Formula, System, Functional, Remark, Final-state contribution to the Si 2p core-level shift relative to the same atom without the defect [eV]
SiO₂/GaN(1-100), Si atom (bonded to 4 O at 1.57 to 1.82 Å; 2.7 Å from the defect's centre; 5.3 Å into the amorphous SiO2 from the interface) at an O vacancy (charge +2; 4.3 Å into the amorphous SiO2 from the interface) in a stack, PBEsol ΔSCF on HSE06 geometries, atoms' shifts narrowly missed their lab check; one small model of the interface; the frozen core made Si's shifts 12% too large in test molecules, -0.07